DFT results

Task: estimate the GGA-PBEsol result for orthorhombic ordered LaNi2Si0.5Ge1.5 (space group #38).
Answer: mean separation ⟨d⟩ between silicon and its 5 closest neighbors 2.345 Å